Simulation summary

Crystal & Symmetry & System & Method & Remark & Result \\
\hline
cubic vanadium disulfide (VS$_{2}$) & Pa$\bar{3}$ & lattice parameters set to MnS$_{2}$ values & TM & - & highest spin moment of any atom 2.343 Bohr magnetons \\
trigonal F$_{6}$NiPb$_{2}$ & P$\bar{3}$ & - & LDA+U & - & highest spin moment of any atom 1.799 Bohr magnetons \\
tetragonal Li$_{3}$O$_{4}$U & I4/mmm & +2% uniaxial strain parallel to [100] & r2SCAN & - & highest spin moment of any atom 0.821 Bohr magnetons; E$_{strained}$ − E$_{unstrained}$ 2.484 meV per atom; tension-positive uniaxial stress 3.719 GPa \\
tetragonal IrMg$_{3}$Sc$_{4}$ & P4/mmm & - & HSE06 & doubtful & highest spin moment of any atom 0.043 Bohr magnetons \\